compound, system, theory, number of broken back bonds in the cell
clean InP(110) surface after uptake of 1.4 H atoms/nm², 1.47 nm² cell, r2SCAN+rVV10, 0.0
"partially F-substituted Si(111):H (one H per top Si atom, 7.8 H nm⁻² exchanged for F)", 1.15 nm² cell, r2SCAN+rVV10, 0.0